{"formula": "MoF6* + Al* -> MoF5* + AlF* on Mo (111)", "xc": "rev-vdW-DF2", "remark": "this method puts whole depositions too far uphill", "reaction energy (each species adsorbed separately) [eV]": -2.54}
{"formula": "H-terminated Si(100)-(2×1) (one H per dimer atom)", "case": "etch step (*Si)2(*SiH)SiH + H(g) → (*Si)2SiH2 + *SiH• (H• breaking the Si-Si dimer bond; biaxially strained by -2%), periodic slab with a lateral area of 1.14 nm²", "xc": "RPBE//r2SCAN+rVV10", "remark": "not checked against measurements", "reaction energy (from the separated reactants to the product) [eV]": -1.04}